With HSE, we obtain for a substitutional vanadium impurity at the Si site in 3C-silicon carbide (F-43m, No. 216) (3C polytype, charge 0, spin 1/2, about D2d symmetry, nucleus: Si with 4 C at 1.87 to 1.89 Å, 3.1 Å from the atom with the most spin, mean of 8 alike) a N↑ − N↓ in the atom's Voronoi cell of 0.007 electrons, a s-orbital spin population in the atom's PAW sphere of 0.003 electrons and a p-orbital spin population in the atom's PAW sphere of 0.004 electrons.

With PBEsol on HSE06 geometries, we obtain for a substitutional F impurity at the O site neighboring a substitutional F impurity at the O site in polar orthorhombic hafnium oxide (Pca2<sub>1</sub>, No. 29) (charge +1, spin 1/2, on the O site with 3 Hf at a mean 2.10 Å and the O site with 3 Hf at a mean 2.10 Å, about C1 symmetry, nucleus: Hf with 7 O at 2.05 to 2.23 Å, 3.34 Å from the atom with the most spin) (remark: this charge is never the stable one; the electron may be partly the host's own) a N↑ − N↓ in the atom's Voronoi cell of 0.024 electrons.